DFT results

1. TiSi₂ (#63), diffusion of interstitial phosphorus, kick-out ground state P_Si, highest-energy saddle point along [001], nearest neighbours of P: 4 Si, 4 Ti, Si host atoms displaced from lattice positions: r²SCAN shortest P-Si distance 2.15 Å, shortest P-Ti distance 2.46 Å, distance of P from the nearest ideal Si site (a vacated one) 1.19 Å, length of P's hop 1.91 Å